Simulation summary

According to rSCAN, a sheet of SnO (+4% uniaxial strain in its plane, at right angles to a shortest lattice vector) (remark: doubtful: it relaxed to a cell whose proportions differ from the given one's by over 8%) has an electron affinity of 2.81 eV.